Simulation summary

compound	space group	method	result
Al2MgGeN4	No. 121	DFT-r2SCAN	per-axis u_rms of Ge at T = 0 K 3.2 pm; per-axis u_rms of Ge at room temperature 5.2 pm
Zn2SeS	No. 160	DFT-r2SCAN	per-axis u_rms of S at T = 0 K 5.0 pm; per-axis u_rms of S at room temperature 9.5 pm; per-axis u_rms of Zn at T = 0 K 4.8 pm; per-axis u_rms of Zn at room temperature 11.0 pm; per-axis u_rms of Se at T = 0 K 4.2 pm; per-axis u_rms of Se at room temperature 9.7 pm
In2Se5	Cc	DFT-r2SCAN	per-axis u_rms of Se at T = 0 K 4.9 pm; per-axis u_rms of Se at room temperature 14.1 pm; per-axis u_rms of In at T = 0 K 4.6 pm; per-axis u_rms of In at room temperature 14.9 pm
Ba2ZnTeO6	Fm-3m	DFT-r2SCAN	per-axis u_rms of O at T = 0 K 5.9 pm; per-axis u_rms of O at room temperature 8.7 pm; per-axis u_rms of Zn at T = 0 K 4.3 pm; per-axis u_rms of Zn at room temperature 8.2 pm; per-axis u_rms of Te at T = 0 K 2.7 pm; per-axis u_rms of Te at room temperature 5.4 pm
AlDyO3 perovskite	-	DFT-r2SCAN	per-axis u_rms of O at T = 0 K 5.1 pm; per-axis u_rms of O at room temperature 6.5 pm; per-axis u_rms of Al at T = 0 K 4.1 pm; per-axis u_rms of Al at room temperature 5.5 pm; per-axis u_rms of Dy at T = 0 K 3.0 pm; per-axis u_rms of Dy at room temperature 6.0 pm
Sr3Al4O9	P-1	DFT-r2SCAN	per-axis u_rms of O at T = 0 K 5.8 pm; per-axis u_rms of O at room temperature 9.5 pm; per-axis u_rms of Al at T = 0 K 4.4 pm; per-axis u_rms of Al at room temperature 7.5 pm; per-axis u_rms of Sr at T = 0 K 4.1 pm; per-axis u_rms of Sr at room temperature 8.8 pm
Ga4Sb3As	No. 121	DFT-r2SCAN	per-axis u_rms of Ga at T = 0 K 4.4 pm; per-axis u_rms of Ga at room temperature 10.2 pm; per-axis u_rms of As at T = 0 K 4.1 pm; per-axis u_rms of As at room temperature 9.2 pm; per-axis u_rms of Sb at T = 0 K 3.8 pm; per-axis u_rms of Sb at room temperature 9.4 pm
Ge3SiO8	P3221	DFT-r2SCAN	per-axis u_rms of O at T = 0 K 6.2 pm; per-axis u_rms of O at room temperature 12.0 pm; per-axis u_rms of Si at T = 0 K 4.4 pm; per-axis u_rms of Si at room temperature 9.3 pm; per-axis u_rms of Ge at T = 0 K 3.9 pm; per-axis u_rms of Ge at room temperature 9.4 pm
sulvanite-type TaCu3Te4	-	DFT-r2SCAN	per-axis u_rms of Cu at T = 0 K 4.9 pm; per-axis u_rms of Cu at room temperature 11.6 pm; per-axis u_rms of Te at T = 0 K 3.8 pm; per-axis u_rms of Te at room temperature 10.1 pm; per-axis u_rms of Ta at T = 0 K 3.1 pm; per-axis u_rms of Ta at room temperature 8.4 pm
FeSi2	Cmce	DFT-r2SCAN	per-axis u_rms of Si at T = 0 K 4.3 pm; per-axis u_rms of Si at room temperature 5.8 pm; per-axis u_rms of Fe at T = 0 K 3.4 pm; per-axis u_rms of Fe at room temperature 4.9 pm
Zn7CdSe8	No. 216	DFT-r2SCAN	per-axis u_rms of Zn at T = 0 K 4.9 pm; per-axis u_rms of Zn at room temperature 11.4 pm; per-axis u_rms of Se at T = 0 K 4.2 pm; per-axis u_rms of Se at room temperature 9.8 pm; per-axis u_rms of Cd at T = 0 K 4.5 pm; per-axis u_rms of Cd at room temperature 12.4 pm
Ga8As7P	No. 216	DFT-r2SCAN	per-axis u_rms of P at T = 0 K 4.7 pm; per-axis u_rms of P at room temperature 8.1 pm; per-axis u_rms of Ga at T = 0 K 4.3 pm; per-axis u_rms of Ga at room temperature 9.0 pm; per-axis u_rms of As at T = 0 K 4.0 pm; per-axis u_rms of As at room temperature 8.3 pm